DFT results

Compound  Symmetry  Case  Functional  Result
Sr2CuO2Se  P4/mmm  -  r2SCAN  modulus of rigidity 45 GPa; Young's modulus 113 GPa
W₂AlNiO₈  P1  -  r²SCAN+U  volume 10.3 Å^3/atom
BeCu₂SiTe₄  I4̄2m  (211) face  HSE06, as a correction to r²SCAN+rVV10  ionization potential from the HSE06 hybrid functional 4.85 eV; hybrid-functional (HSE06) electron affinity at the most stable facet 4.03 eV
Tl₄Y₁₀C₃  I4/mmm  -  r2SCAN  elongation of the equilibrium crystal shape 1; flatness of the equilibrium crystal shape 1.89; fractional area of the dominant set of symmetry-equivalent faces on the Wulff polyhedron 47 %; surface energy weighted by Wulff facet area fractions 0.85 J/m^2; formation energy at a particle size of 5 nm -0.380 eV atom⁻¹; Wulff shape sphericity Ψ 0.82